DFT results

According to r²SCAN, Co₂₀CsAs₆ in No. 65 has a ΔHf of 0.0 eV/atom. At the r²SCAN level, ordered Hf₀.₅Ti₀.₅Si₂ in No. 38 shows a ΔHf of -0.5 eV/atom. According to HSE06, SnTiO₃ in No. 148 has a ΔHf of -2.4 eV/atom. According to r²SCAN, Al₁₆CuPd₆Sc₆ in No. 225 has a ΔHf of -0.7 eV/atom.